r2SCAN+rVV10 predicts that hexagonal RbAuTe (rubidium gold telluride) (P6_3/mmc) has an E_f of -0.7 eV per atom. diffusion Monte Carlo on cohesion (with LDA's fixed nodes) gives Ca2SF2 (P-3m1) an E_coh (DMC) of 5.13 eV per atom. r²SCAN predicts that Mg2ZnO3 (Immm) has a ρ of 4.75 g/cc, an E_hull (compound itself excluded from the hull) of 30 meV atom⁻¹ and an atomisation energy per atom of 4.73 eV per atom. r²SCAN gives the (331) surface of delta-YH2 (Fm-3m) an E_vac − EF of 2.0 eV.